Computed values

* Gd-doped polar orthorhombic HfO2 (Pca2₁) with Gd on 12.5% of cation sites and charge-compensating vacancies on 3.12% of O sites, in-plane cell vectors of the polar phase's (111) plane scaled by +2% biaxial strain, own orientation of lowest energy, one special quasi-random Hf28Gd4O62 cell: r²SCAN+rVV10 mean Gd charge state from Bader partitioning, positive for electron loss 2.21 e, mean Hf charge state from Bader partitioning, positive for electron loss 2.72 e, mean O charge state from Bader partitioning, positive for electron loss -1.37 e
* reaction Ir(CH2CHCHCH2)(Cp)* → Ir(cyclo[CCHCHCHCH])(CH2CHCHCH2)* + H* on Ir(100): r²SCAN+rVV10//rev-vdW-DF2 (remark: the same calculation in rev-vdW-DF2 missed its lab check) activation barrier relative to the adsorbed reactant 0.72 eV, E_TS relative to the gas-phase reactant -1.17 eV
* (111) surface of silicon with one F atop every top-layer Si atom, etch step (*Si)3Si• + PF5(g) → (*Si)3SiF + PF4(g) (the dangling bond taking F from PF5), 1.15 nm² supercell: HSE06-D3(BJ)//r²SCAN+rVV10 with a CCSD(T) cluster correction (remark: this method missed its lab check on barriers; a structure isn't fully relaxed; semilocal DFT tends to lower or remove radicals' barriers) TS energy relative to separated reactants 1.08 eV
* monoclinic ZrO2, C–La complex (C_{O}–La_{Zr}), charge 0, spin 1/2, on the O site with 4 Zr at a mean 2.21 Å, about C1 symmetry, nucleus: Zr with 6 O at 2.02 to 2.39 Å and 1 C at 2.15 Å, 2.15 Å from the atom with the most spin: HSE (remark: the isotropic part is numerically unsure by about 3 MHz; the isotropic part lacks core polarization) zirconium-91 principal hyperfine coupling (smallest in magnitude) 7.24 MHz, A(⁹¹Zr) principal value (middle in magnitude) 11.0 MHz, ⁹¹Zr hyperfine interaction tensor eigenvalue of greatest magnitude 11.5 MHz